Computed values

We ran GGA-PBEsol on a (100) slab of La2Ru2Ga2C (C2/m) (12.9 Å film) and found that its E_vac − EF is 3.74 eV.

We ran HSE on a (100) slab of ordered Mn2Ga0.5Al2.5 (C2/m) (11.8 Å film) and found that its E_vac − EF is 4.44 eV.

We ran HISS on a film, in (100) orientation, of TaCo2Ni (about 9 Å thick, with Cu for the outermost Co) (remark: doubtful) and found that its E_vac − EF is 4.46 eV.

When a (10-10) slab of Ti3Ni3GeSi2 (P-62m) (10.5 Å film) is calculated with HSEsol, the E_vac − EF is 3.64 eV.